r²SCAN gives Ca₄Ni₃C₅ (C2/m) a mean Bader basin volume (Ca) of 13.7 Å³, a mean Bader basin volume (Ni) of 18.8 Å³ and a mean Bader basin volume (C) of 14.9 Å³.
r2SCAN+rVV10 predicts that C13H14N2O6 (P1) has a mean Bader basin volume (C) of 8.4 Å³, a mean Bader basin volume (H) of 5.6 Å³, a mean Bader basin volume (O) of 16.3 Å³ and a mean Bader basin volume (N) of 12.8 Å³.
r2SCAN+rVV10 predicts that Th₅PSe₄ (I4/mmm) has a mean Bader basin volume (Th) of 23.8 Å³, a mean Bader basin volume (P) of 27.6 Å³ and a mean Bader basin volume (Se) of 27.8 Å³.
r²SCAN gives AuAs (P4₂/mmc) a mean Bader basin volume (Au) of 27.2 Å³ and a mean Bader basin volume (As) of 21.3 Å³.